First-principles data

At the ωB97M-V/SMD//B3LYP-D4 level, the aqueous cleavage of the Ge-Ge bond of GeH2(GeH3)-GeH3 (a cluster model of germanium) by F⁻ (6 further explicit waters, etchant at 1 mol/L, direct path with no adduct) (remark: this method missed its lab check; no saddle was found, so a constrained structure stands in for it) shows a Gibbs free energy of TS2 (Ge–O bond formation) relative to the separated reactants at 25 °C of 131.0 kJ/mol.